DFT results

Crystal; System; Theory; Remark; Result
O substituting for one Si atom at a depth of 3.1 Å in Si-terminated C54 TiSi2(111); off-site relaxation of O, indices for a cell with a < b < c; RPBE on rescaled rev-vdW-DF2 geometries; "the same calculation in rev-vdW-DF2 missed its lab check on pure metals; the clean surface is partly reconstructed"; "substitution energy ΔE_sub (O reservoir: H2O gas minus H2, Si reservoir: solid Si) 1.74 eV; segregation energy E_seg with respect to the same type of site at a depth of 4.4 Å (negative if this site is favoured) -0.30 eV"
one Zn atom filling a single Rh vacancy 2.3 Å beneath the Al/Rh-terminated (110) facet of RhAl; -; RPBE on rescaled rev-vdW-DF2 geometries; the same calculation in rev-vdW-DF2 missed its lab check on pure metals; "energy to replace one rhodium atom with zinc using the elemental solids as reservoirs 1.99 eV; segregation energy E_seg with respect to the same type of site at a depth of 4.3 Å (negative if this site is favoured) -0.56 eV"
one I atom filling a single Ni vacancy 2.1 Å beneath the Al/Ni-terminated (110) facet of NiAl; -; rev-vdW-DF2; "this method missed its lab check on pure metals; metastable, as a structure with a displaced host atom lies over 1 eV lower"; "E_sub (I from HI(g) − ½ H2(g), Ni to FM bulk Ni) 4.72 eV; segregation energy E_seg with respect to the same type of site at a depth of 4.2 Å (negative if this site is favoured) -1.22 eV"
Ti_Mo defect 1.4 Å below the Mo(100) surface; -; r²SCAN+rVV10 on rescaled rev-vdW-DF2 geometries; the same calculation in rev-vdW-DF2 missed its lab check on pure metals; "energy to replace one molybdenum atom with titanium using the elemental solids as reservoirs -0.55 eV; segregation energy E_seg with respect to the same type of site at a depth of 4.6 Å (negative if this site is favoured) 0.00 eV"
CoAl(110) slab with one S atom substituted at the Al site 4.1 Å below its Al/Co-terminated surface; -; BEEF-vdW on rescaled rev-vdW-DF2 geometries; the same calculation in rev-vdW-DF2 missed its lab check on pure metals; substitution energy ΔE_sub (S reservoir: H2S gas minus H2, Al reservoir: solid Al) 2.63 eV
substitutional Y on the Ta site in amorphous Ru50Ta50; average over sites; DFT (r2SCAN); "not checked against measurements; a learned potential made the glass; only 2 sites gave a value"; E_f of the substitutional defect relative to bulk Y and bulk Ta 0.84 eV
Br_Ir in the first atomic plane of stepped Ir(211); off-site relaxation of Br; rev-vdW-DF2; this method missed its lab check on pure metals; "substitutional formation energy E_f (μ_Br from gaseous HBr minus 1/2 H2, μ_Ir from bulk solid Ir) -1.37 eV; segregation energy E_seg with respect to the same type of site at a depth of 4.6 Å (negative if this site is favoured) -6.10 eV"
substitutional Be on the Ta site in amorphous Ta2N; average over sites; PBEsol on r²SCAN geometries; "not checked against measurements; a learned potential made the glass"; E_f of the substitutional defect relative to bulk Be and bulk Ta 0.86 eV
Co_Ta defect 4.6 Å below the Ta(110) surface; -; RPBE on rescaled rev-vdW-DF2 geometries; "the same calculation in rev-vdW-DF2 missed its lab check on pure metals; a lower magnetic state may have been missed"; energy of substituting an atom from ferromagnetic solid cobalt for tantalum, with the removed atom going to solid tantalum -0.03 eV
Ti in place of one Si atom 6.1 Å below the Si-terminated CoSi2(111) surface; -; RPBE on rescaled rev-vdW-DF2 geometries; "the same calculation in rev-vdW-DF2 missed its lab check on pure metals; the thin clean slab is slightly more stable with its upper planes slid"; energy to replace one silicon atom with titanium using the elemental solids as reservoirs -0.17 eV
I placed in a single Ti vacancy 4.2 Å below the γ-TiAl(110) surface with Al termination; reference cell for Miller indices: 4 atoms; RPBE on rescaled rev-vdW-DF2 geometries; the same calculation in rev-vdW-DF2 missed its lab check on pure metals; substitutional formation energy E_f (μ_I from gaseous HI minus 1/2 H2, μ_Ti from bulk solid Ti) 3.33 eV
Si-terminated ZrSi2(021) with one Zr atom 4.6 Å below the surface replaced by F; axes c < a < b, F relaxes off the site; rev-vdW-DF2; this method missed its lab check on pure metals; substitutional formation energy E_f (μ_F from gaseous HF minus 1/2 H2, μ_Zr from bulk solid Zr) 4.52 eV
Nb(110) with one top-layer Nb atom replaced by Cu; -; r²SCAN+rVV10 on rescaled rev-vdW-DF2 geometries; the same calculation in rev-vdW-DF2 missed its lab check on pure metals; "energy to replace one niobium atom with copper using the elemental solids as reservoirs 0.07 eV; segregation energy E_seg with respect to the same type of site at a depth of 4.6 Å (negative if this site is favoured) -0.34 eV"
Mo in place of one Ru atom 4.2 Å below the Ru(0001) surface; -; RPBE on rescaled rev-vdW-DF2 geometries; the same calculation in rev-vdW-DF2 missed its lab check on pure metals; energy to replace one ruthenium atom with molybdenum using the elemental solids as reservoirs -0.21 eV
Mo in place of one Ni atom in the top plane of the Ni-terminated δ-Ni2Si(100) surface; axes b < a < c; rev-vdW-DF2; "this method missed its lab check on pure metals; the clean slab may be magnetic"; E_f(Mo_Ni) vs. solid Mo and FM bulk Ni 1.77 eV
substitutional Bi on the Ti site in amorphous Ti42C17N41; average over sites; PBEsol on r²SCAN geometries; "not checked against measurements; a learned potential made the glass"; E_f of the substitutional defect relative to bulk Bi and bulk Ti 6.72 eV